Calculated properties

DD-PBE0 run on O interstitial in amorphous In-Ga-O (In:Ga = 1:2), site optimized at q = 0 to a peroxide unit, with Ga neighbors 1.90 and 2.05 Å from one O and 1.97 and 2.01 Å from the other (remark: a learned potential made the glass; not checked against measurements, and a related check on crystals missed; a single hole may be bound too weakly; one site in one model; includes a lasting rearrangement of the glass) finished: effective correlation energy U = -1.04 eV
HISS run on interstitial H near the interface of amorphous SiO2 on amorphous InGaZnO4, 1.9 Å into the amorphous InGaZnO4 from interface 2, bonded to 1 O at charge +1, bonded to 1 O at charge -1 (remark: one site in one model; the H stays a proton, with its electrons on the stack's own atoms; the same calculation in HSE06 missed its lab check) finished: effective correlation energy U (charge 0) = -2.42 eV
DD-PBE0 run on interstitial O in amorphous In-Zn oxide (In:Zn = 1:2), at a site where it rests at charge 0 as a peroxide ion, with O bonded to Zn at 1.97 Å, In at 2.09 Å, and O bonded to Zn at 2.06 Å, Zn at 2.12 Å, Zn at 2.18 Å (remark: a learned potential made the glass; not checked against measurements, and a related check on crystals missed; a single hole may be bound too weakly; one site in one model; a lower form of another sort isn't counted) finished: effective correlation energy U = -0.59 eV
TASK run on silicon vacancy near the interface between SiO2 and Si(001) in model 3, 2.0 Å on the Si side of interface 2, site bonded to 4 Si atoms (remark: one site in one model; the defect moves or rebonds away from this site; includes a wider rearrangement of the stack; not converged with the cell's size; the same calculation in HSE06 missed its lab check) finished: effective correlation energy U (charge 0) = 2.68 eV, effective correlation energy U (charge -1) = 0.22 eV